PBEsol, with the gap widened to HSE06's gives Ca1 Ga2 O4 [No. 227] (carriers: electrons) an electronic part of the relative permittivity after widening the bandgap to that of HSE06 of 3.5 and a static dielectric constant with the band gap corrected to the HSE06 value of 11.4.

PBEsol, with the gap widened to HSE06's predicts that Au1 Ga1 Zr1 [No. 216] (carriers: holes) has an electronic part of the relative permittivity after widening the bandgap to that of HSE06 of 19.8 and a static dielectric constant with the band gap corrected to the HSE06 value of 22.1.

PBEsol, with the gap widened to HSE06's predicts that Ag1 As2 Mg1 Tm1 [No. 156] (carriers: holes) (remark: 4f levels left out) has an electronic part of the relative permittivity after widening the bandgap to that of HSE06 of 13.5 and a static dielectric constant with the band gap corrected to the HSE06 value of 23.8.

PBEsol, with the gap widened to HSE06's predicts that scrutinyite-type SnO$_{2}$ (carriers: electrons) has an electronic part of the relative permittivity after widening the bandgap to that of HSE06 of 4.1 and a static dielectric constant with the band gap corrected to the HSE06 value of 12.3.

PBEsol, with the gap widened to HSE06's predicts that wurtzite AlSb (carriers: electrons) has an electronic part of the relative permittivity after widening the bandgap to that of HSE06 of 10.4 and a static dielectric constant with the band gap corrected to the HSE06 value of 11.7.

PBEsol, with the gap widened to HSE06's gives Se2 W1 [No. 194] an electronic part of the relative permittivity after widening the bandgap to that of HSE06 of 12.1 and a static dielectric constant with the band gap corrected to the HSE06 value of 12.4.

PBEsol, with the gap widened to HSE06's predicts that AgI [F-43m] (carriers: holes) has an electronic part of the relative permittivity after widening the bandgap to that of HSE06 of 4.6 and a static dielectric constant with the band gap corrected to the HSE06 value of 6.5.

PBEsol, with the gap widened to HSE06's predicts that C3 Y4 [No. 220] (carriers: electrons) has an electronic part of the relative permittivity after widening the bandgap to that of HSE06 of 14.3 and a static dielectric constant with the band gap corrected to the HSE06 value of 159.0.

PBEsol, with the gap widened to HSE06's gives Br8 Ge1 Sn1 [No. 216] (carriers: electrons) an electronic part of the relative permittivity after widening the bandgap to that of HSE06 of 3.0 and a static dielectric constant with the band gap corrected to the HSE06 value of 3.6.

PBEsol, with the gap widened to HSE06's gives half-Heusler ZrPdGe (carriers: holes) an electronic part of the relative permittivity after widening the bandgap to that of HSE06 of 18.2 and a static dielectric constant with the band gap corrected to the HSE06 value of 21.8.

PBEsol, with the gap widened to HSE06's predicts that Bi1 La1 O3 [No. 148] (carriers: electrons) has an electronic part of the relative permittivity after widening the bandgap to that of HSE06 of 4.4 and a static dielectric constant with the band gap corrected to the HSE06 value of 22.2.

PBEsol, with the gap widened to HSE06's predicts that Os1 Ru1 Si4 [No. 64] (carriers: holes) has an electronic part of the relative permittivity after widening the bandgap to that of HSE06 of 15.9 and a static dielectric constant with the band gap corrected to the HSE06 value of 32.3.

PBEsol, with the gap widened to HSE06's gives As4 Si11 [No. 216] (carriers: both) an electronic part of the relative permittivity after widening the bandgap to that of HSE06 of 12.6 and a static dielectric constant with the band gap corrected to the HSE06 value of 13.0.

PBEsol, with the gap widened to HSE06's predicts that Br5 Ca4 Sb1 [No. 65] (carriers: holes) has an electronic part of the relative permittivity after widening the bandgap to that of HSE06 of 4.0 and a static dielectric constant with the band gap corrected to the HSE06 value of 10.5.

PBEsol, with the gap widened to HSE06's gives Ge1 O6 Zn4 [No. 143] (carriers: electrons) an electronic part of the relative permittivity after widening the bandgap to that of HSE06 of 3.3 and a static dielectric constant with the band gap corrected to the HSE06 value of 9.0.

PBEsol, with the gap widened to HSE06's predicts that Ag2 Cd1 S3 Si1 Te1 [No. 8] has an electronic part of the relative permittivity after widening the bandgap to that of HSE06 of 6.6 and a static dielectric constant with the band gap corrected to the HSE06 value of 10.1.

PBEsol, with the gap widened to HSE06's gives Be5Te4S [Cc] an electronic part of the relative permittivity after widening the bandgap to that of HSE06 of 6.5 and a static dielectric constant with the band gap corrected to the HSE06 value of 7.8.

PBEsol, with the gap widened to HSE06's predicts that Tl2O [P-3m1] (carriers: holes) has an electronic part of the relative permittivity after widening the bandgap to that of HSE06 of 11.6 and a static dielectric constant with the band gap corrected to the HSE06 value of 29.7.

PBEsol, with the gap widened to HSE06's gives In1 Se1 [No. 160] an electronic part of the relative permittivity after widening the bandgap to that of HSE06 of 7.5 and a static dielectric constant with the band gap corrected to the HSE06 value of 9.9.

PBEsol, with the gap widened to HSE06's predicts that Be1 Cd2 Hg1 Te4 [No. 115] (carriers: holes) has an electronic part of the relative permittivity after widening the bandgap to that of HSE06 of 8.3 and a static dielectric constant with the band gap corrected to the HSE06 value of 12.2.

PBEsol, with the gap widened to HSE06's predicts that Bi1 Li1 Nb1 Tc1 [No. 216] (carriers: holes) has an electronic part of the relative permittivity after widening the bandgap to that of HSE06 of 25.9 and a static dielectric constant with the band gap corrected to the HSE06 value of 56.8.

PBEsol, with the gap widened to HSE06's gives Ga3 In1 N4 [No. 186] an electronic part of the relative permittivity after widening the bandgap to that of HSE06 of 5.7 and a static dielectric constant with the band gap corrected to the HSE06 value of 10.7.

PBEsol, with the gap widened to HSE06's gives B1 N1 [No. 194] (carriers: holes) an electronic part of the relative permittivity after widening the bandgap to that of HSE06 of 3.5 and a static dielectric constant with the band gap corrected to the HSE06 value of 4.7.

PBEsol, with the gap widened to HSE06's gives As4 S8 Si1 [No. 82] (carriers: holes) an electronic part of the relative permittivity after widening the bandgap to that of HSE06 of 5.1 and a static dielectric constant with the band gap corrected to the HSE06 value of 8.0.

PBEsol, with the gap widened to HSE06's predicts that zinc-blende GeC [F-43m] (carriers: both) has an electronic part of the relative permittivity after widening the bandgap to that of HSE06 of 7.3 and a static dielectric constant with the band gap corrected to the HSE06 value of 10.3.

PBEsol, with the gap widened to HSE06's predicts that Al1 Cd1 Cu1 Te4 Zn1 [No. 82] has an electronic part of the relative permittivity after widening the bandgap to that of HSE06 of 7.9 and a static dielectric constant with the band gap corrected to the HSE06 value of 10.3.

PBEsol, with the gap widened to HSE06's gives MgZn3Se4 [I-42m] (carriers: holes) an electronic part of the relative permittivity after widening the bandgap to that of HSE06 of 5.6 and a static dielectric constant with the band gap corrected to the HSE06 value of 8.4.

PBEsol, with the gap widened to HSE06's predicts that Au1 Ba1 Sb1 Sr1 [No. 129] (carriers: holes) has an electronic part of the relative permittivity after widening the bandgap to that of HSE06 of 15.8 and a static dielectric constant with the band gap corrected to the HSE06 value of 28.0.

PBEsol, with the gap widened to HSE06's gives Bi2 O2 Se1 [No. 139] an electronic part of the relative permittivity after widening the bandgap to that of HSE06 of 10.9 and a static dielectric constant with the band gap corrected to the HSE06 value of 215.9.

PBEsol, with the gap widened to HSE06's predicts that LiNbRhIn [F-43m] (carriers: holes) has an electronic part of the relative permittivity after widening the bandgap to that of HSE06 of 21.9 and a static dielectric constant with the band gap corrected to the HSE06 value of 36.3.

PBEsol, with the gap widened to HSE06's predicts that Sc1 Se2 Tl1 [No. 166] (carriers: electrons) has an electronic part of the relative permittivity after widening the bandgap to that of HSE06 of 9.2 and a static dielectric constant with the band gap corrected to the HSE06 value of 29.6.

PBEsol, with the gap widened to HSE06's predicts that Th3P4-type Th$_{3}$As$_{4}$ (carriers: electrons) has an electronic part of the relative permittivity after widening the bandgap to that of HSE06 of 22.9 and a static dielectric constant with the band gap corrected to the HSE06 value of 35.8.